DFT results

Formula & Space group & Method & Theoretical blueshift of the absorption onset from the bandgap [eV] & Direct absorption onset at α = 10 μm⁻¹ [eV] & α$_{dir}$(589 nm) [per μm] & Limiting efficiency of a 0.5-micrometre-thick solar cell based on the direct absorption spectrum [%] \\
\hline
ordered BaTe$_{0.5}$S$_{0.5}$ & No. 59 & r2SCAN+rVV10 shifted to the HSE06 gap & 0.32 & 3.02 & 0.00 & 8.6 \\
Ca$_7$CoN$_6$ & No. 60 & r2SCAN shifted to the HSE06 gap & 0.16 & 2.36 & 0.74 & 19.8 \\
C$_{16}$H$_{18}$N$_4$Na$_2$O$_{12}$V$_2$ & No. 2 & r2SCAN+rVV10 shifted to the HSE06 gap & 0.00 & 2.44 & 0.00 & 14.0 \\
thallium nickelate perovskite & No. 14 & r2SCAN+U shifted to the HSE06 gap & 0.43 & 1.68 & 37 & 21.6 \\
Ba$_2$SrCr$_2$O$_6$ & No. 139 & r2SCAN+U shifted to the HSE06 gap & 0.07 & 3.70 & 4.9 & 20.6 \\
MgMn$_6$(PO$_4$)$_6$ & No. 1 & r2SCAN+U shifted to the HSE06 gap & 0.01 & 1.94 & 9.0 & 21.6 \\
CsGdCoO$_3$ & No. 63 & r2SCAN+U shifted to the HSE06 gap & 0.00 & 5.04 & 0.00 & 8.4 \\
HfNb6Cl18 & R-3 & r2SCAN+rVV10 shifted to the HSE06 gap & 0.07 & 1.56 & 0.063 & 17.4 \\
BaMnCm$_2$S$_5$ & No. 140 & r2SCAN shifted to the HSE06 gap & 0.13 & 2.91 & 0.00 & 13.5 \\
LiCuTe & No. 129 & r2SCAN shifted to the HSE06 gap & 0.31 & 2.68 & 0.00 & 13.3 \\
Ba$_4$Mn$_3$O$_7$(BO$_3$) & No. 38 & r2SCAN+U shifted to the HSE06 gap & 0.42 & 3.60 & 0.00 & 7.5 \\
LiAgS & No. 70 & r2SCAN shifted to the HSE06 gap & 0.55 & 3.66 & 0.00 & 7.1 \\
Cs$_2$Bi$_2$ZnS$_5$ & No. 62 & r2SCAN shifted to the HSE06 gap with spin–orbit coupling & 0.08 & 2.52 & 5.2 & 24.2 \\
ordered In$_{0.5}$Ga$_{0.5}$Sb & No. 122 & r2SCAN+rVV10 shifted to the HSE06 gap & 0.10 & 1.85 & 37 & 16.4 \\
Tl$_2$LaAcSe$_4$ & No. 10 & r2SCAN+rVV10 shifted to the HSE06 gap & 0.76 & 3.58 & 0.00 & 5.0 \\
LiMgP & No. 62 & r2SCAN shifted to the HSE06 gap & 1.27 & 3.86 & 0.00 & 1.9 \\
LaCuSnSeS2 & Cmcm & r2SCAN shifted to the HSE06 gap & 0.24 & 2.68 & 0.00 & 15.8 \\
Ba$_2$ScAlTe$_5$ & No. 36 & r2SCAN+rVV10 shifted to the HSE06 gap & 0.40 & 2.76 & 1.4 & 17.2 \\
PbRuF$_6$ & No. 2 & r2SCAN shifted to the HSE06 gap & 0.12 & 5.07 & 0.00 & 9.0 \\
Ag2FeSnSe4 & Pmn21 & r2SCAN+rVV10 shifted to the HSE06 gap & 0.06 & 1.39 & 15 & 28.8 \\
Ca3GaN3 & R3m & r2SCAN shifted to the HSE06 gap & 0.32 & 3.69 & 0.00 & 8.1 \\
delafossite-type CuNbN$_2$ & - & r2SCAN shifted to the HSE06 gap & 0.30 & 1.58 & 32 & 24.0 \\
Rb$_2$GaSb$_2$ & No. 62 & r2SCAN+rVV10 shifted to the HSE06 gap & 0.09 & 1.98 & 21 & 29.9 \\
Sr$_2$HgO$_2$At$_2$ & No. 12 & r2SCAN shifted to the HSE06 gap with spin–orbit coupling & 0.50 & 3.66 & 0.00 & 6.0 \\